Formula  Symmetry  Case  Method  Remark  Result
In₉Ni₄Pr₁₁(110) surface  No. 65  terminated by a half-occupied layer of Pr, with PrIn beneath  r2SCAN meta-GGA  -  work function φ 3.04 eV
CuCr2O4  I41/amd  -  r2SCAN meta-GGA  -  d_NN(Cu–O) 1.96 angstrom; d_NN(Cr–O) 1.98 angstrom
silver phosphate(111̄) surface  No. 15  terminated by a half-occupied layer of Ag, with O beneath, from the bulk band edges  HSE06 hybrid DFT  -  E_vac − E_VBM 6.47 eV
zinc-blende boron nitride  -  Mnᵢ migration, charge state +2, unpaired electrons: 1  r2SCAN meta-GGA  If the spin changes on the way, to 3 unpaired electrons, the barrier in r2SCAN could be as low as 2.72 eV; If the spin changes on the way, to 3 unpaired electrons, the barrier in HSE06 could be as low as 2.59 eV; this method missed its lab check  energy barrier for migration in three dimensions 2.83 eV